DFT results

a free-standing (112) film of 8 cation layers cut from tetragonal (P42/nmc) ZrO2, indexed on a 3.6 × 3.6 × 5.2 Å cell, with 1 HCl taken up on each face per 37 Å² cell by r²SCAN+rVV10 (remark: not checked against measurements; it may have no barrier to the lower form; only metastable) → surface energy γ (mean of both faces, relative to the crystal and free HCl at 0 K) 0.79 J m⁻², relative energy (references: bulk monoclinic P21/c and free HCl, 0 K) 288.0 meV per cation, binding energy per adsorbed HCl relative to the pristine film (negative for favorable binding) -2.665 eV, relative energy (vs. this slab's lowest-energy structure found) 49 meV per cation